First-principles data

HISS run on Heusler ZrRu₂Sn, +1% biaxial strain in the (001) plane (remark: without LO-TO splitting) finished: highest optical phonon frequency at Γ = 236 cm^-1
r2SCAN run on Ti3Co (P63/mmc), on the lattice of Ti3Ga (remark: without LO-TO splitting) finished: highest optical phonon frequency at Γ = 306 cm^-1